| Formula | System | Theory | Remark | Result |
|---|---|---|---|---|
| rhombohedral Ga₃PO₇(11-20)/rhombohedral CuInO₂(01-12) interface | - | r2SCAN+rVV10 | - | interfacial work of separation 1.53 J/m²; shortest film–substrate distance 1.87 Å; interface dipole potential step ΔV 0.66 eV |
| monoclinic As₂Te₃(001) contacted by B2 TiTc(111) | - | r2SCAN+rVV10 with HSE06 band edges | this method failed a lab check: a barrier's change between two metals on one substrate | electron Schottky barrier 0.07 eV; hole Schottky barrier 0.60 eV |
| TiRu on BeTe(110) | - | DFT (r2SCAN) | - | areal energy density of the interface 1.40 J/m² |
| tetragonal MoSi₂(001)/defect chalcopyrite ZnIn₂Se₄(100) interface | - | r2SCAN+rVV10 | this method failed a lab check: work of separation | interfacial work of separation 0.78 J/m² |
| Ge in place of Si at the interface of NiSi(101) on Si(111) | 1.95×10¹⁴ per cm² | DFT (r2SCAN) | an idealized interface; this method failed its lab check | ΔE vs. main interface site (Si site, Si interior) 0.04 eV; relative energy ΔE (Si site, Si atomic layer 6, main interface site = 0) 0.03 eV; E(Si site, 3rd atomic layer of Si) − E(main interface site) 0.02 eV; energy at the substitutional site in the second Si atomic layer relative to the main interface site 0.01 eV; energy with respect to the main interfacial site when replacing Si in the first atomic layer of silicon 0.00 eV; dopant energy on the Si sublattice deep inside NiSi, relative to the primary interface site 0.47 eV |
| film of Sn(100) on YTaO₄(010) (M′-fergusonite structure) | - | r2SCAN+rVV10 | - | interfacial distance 2.78 Å |
| H_i at the Si₀.₅Ge₀.₅/Si(110) heterointerface | impurity sheet density 1.19×10¹⁴ cm⁻² | hybrid DFT (HSE06) | the alloy is an ordered stand-in | energy of an interstitial in bulk Si relative to the main interface site -0.01 eV; energy change on moving from the main interface site to an interstitial site in the interface 0.00 eV; interstitial site energy in the bulk-like region of Si₀.₅Ge₀.₅, referenced to the main interfacial site 0.02 eV |
| a-BaSiO₃/SiGe gate stack | - | dielectric-dependent PBE0 | a learned potential made the glass; this method failed its lab check | calculated band-gap energy of the gate insulator 6.904 eV |
| wurtz-stannite AgCd₂GaS₄(100)/cubic SiC₂N₄(100) interface | - | r2SCAN+rVV10 | - | interfacial work of separation 1.29 J/m²; shortest film–substrate distance 1.90 Å; interface dipole potential step ΔV -1.46 eV |
| R-3m Ba2PCl(10-14) on F-43m CdTe(100) | - | r2SCAN+rVV10 | - | interfacial work of separation 0.83 J/m²; shortest film–substrate distance 2.55 Å; interface dipole potential step ΔV -2.06 eV |
| cubic GaP(110) contacted by hexagonal NdGa₂(0001) | - | r2SCAN+rVV10 with HSE06 band edges | this method failed a lab check: a barrier's change between two metals on one substrate; 4f levels left out | electron Schottky barrier 1.70 eV; hole Schottky barrier 0.51 eV |
| orthorhombic TiSi(210)/orthorhombic ScAlN₂(010) [wurtzite (10-10)] interface | - | r2SCAN+rVV10 | this method failed a lab check: work of separation | interfacial work of separation 2.16 J/m² |